DFT results

At the r2SCAN level, an O atom (bonded to 1 Ga and 2 Zn; 2.37 Å from the defect) at interstitial H (charge +1; as a hydroxyl; nearest metals In at 2.6 Å, In at 2.7 Å, Zn at 2.8 Å, Zn at 3.0 Å and In at 3.1 Å) in amorphous InGaZnO4 of low density (5.53 g/cm³) (remark: such values missed their lab check; a learned potential made the glass) shows an electric quadrupole coupling constant C_Q of the O-17 nucleus of 4.98 MHz and an EFG tensor asymmetry of 0.04.